First-principles data

When Cs2K12Se7 in P-6 is calculated with r2SCAN+rVV10, the formation energy is -1.3 eV atom⁻¹.
We ran r2SCAN on Ca6AuIn3 in P21/m and found that its formation energy is -0.5 eV atom⁻¹.
When La5Zn4In in P4/mmm is calculated with r2SCAN, the formation energy is -0.4 eV atom⁻¹.
When Nb2Mn3Ir in C2/m is calculated with r2SCAN, the formation energy is -0.3 eV atom⁻¹.
When LiBa4Bi3O12 in Im-3m is calculated with r2SCAN, the formation energy is -2.0 eV atom⁻¹.
We ran r2SCAN on SrCa2(TeO3)3 in P2_1 and found that its formation energy is -2.1 eV atom⁻¹.
When C15H8F3NO2 in Cc is calculated with r2SCAN+rVV10, the formation energy is -0.4 eV atom⁻¹.
We ran r2SCAN+rVV10 on C10H8N2O4S in P-1 and found that its formation energy is -0.3 eV atom⁻¹.
When NaCaFe2Si4O12 in P1 is calculated with r2SCAN+U, the formation energy is -2.8 eV atom⁻¹.
When Fr2Li3I5 in C2/m is calculated with r2SCAN+rVV10, the formation energy is -1.5 eV atom⁻¹.
We ran r2SCAN on Na5Nd4Si4O16F in I-4 and found that its formation energy is -3.1 eV atom⁻¹.
We ran r2SCAN+rVV10 on Ba2GaBiSb in Pmmn and found that its formation energy is -0.9 eV atom⁻¹.
We ran r2SCAN on SrZnPH in P4/nmm and found that its formation energy is -0.8 eV atom⁻¹.
When rubidium lithium molybdate (RbLiMoO4) in Cc is calculated with r2SCAN, the formation energy is -2.3 eV atom⁻¹.
We ran r2SCAN on Sr3Pd3Ag in Cmcm and found that its formation energy is -0.6 eV atom⁻¹.
When Sr2Pd2ZnGa in Ibam is calculated with r2SCAN, the formation energy is -0.6 eV atom⁻¹.
We ran r2SCAN on Ti6AuSb in Pm-3 and found that its formation energy is -0.4 eV atom⁻¹.
We ran r2SCAN on Fe6Pd12Zn in R-3 and found that its formation energy is -0.2 eV atom⁻¹.
We ran r2SCAN+rVV10 on CsAgS in Cmcm and found that its formation energy is -0.8 eV atom⁻¹.
We ran r2SCAN+rVV10 on BaPb3Cl8 in I4/mmm and found that its formation energy is -1.8 eV atom⁻¹.
We ran r2SCAN on YAu in Pnma and found that its formation energy is -0.9 eV atom⁻¹.
We ran r2SCAN+rVV10 on BaMn2Bi2 in I4/mmm and found that its formation energy is -0.5 eV atom⁻¹.
We ran r2SCAN on Sc4C2BiAs in P-6m2 and found that its formation energy is -0.9 eV atom⁻¹.
We ran r2SCAN on ScIrPdSn in F-43m and found that its formation energy is -0.8 eV atom⁻¹.
We ran r2SCAN on K4NaZn3F12 in Im-3m and found that its formation energy is -2.8 eV atom⁻¹.
We ran r2SCAN on Fe3Rh2 in I4/mmm and found that its formation energy is -0.2 eV atom⁻¹.
When SrLa2Si6 in P6/mmm is calculated with r2SCAN, the formation energy is -0.6 eV atom⁻¹.
When Pb6As2PI3 in C2/m is calculated with r2SCAN+rVV10, the formation energy is -0.4 eV atom⁻¹.
We ran r2SCAN on TlIn5S8 in Cm and found that its formation energy is -0.7 eV atom⁻¹.
We ran r2SCAN on Ti8WBi2 in C2/m and found that its formation energy is 0.0 eV atom⁻¹.
We ran r2SCAN on V5Ru6Zn in Cmmm and found that its formation energy is -0.3 eV atom⁻¹.
We ran r2SCAN on VNi2Pt2 in C2/m and found that its formation energy is -0.3 eV atom⁻¹.